Computed values

formula, space group, case, functional, calculated E_gap [eV]
Nb2RuAl3, -, "(10-10) film, about 13 Å thick (on the ordered crystal's own axes), with Si for the outermost Al", HSE06, 0.0
Y4ZnAl3, P4/mmm, "(110) surface, 5.0 Å film", LDA, 0.0
Sc2NO, C2/c, "(110) surface, 9.5 Å film", HSE06, 0.0
Hf-Pt-Au compound HfPt2Au, -, "(110)-oriented film, roughly 12 Å in thickness, outermost Au sites occupied by Pd", HSE06, 0.0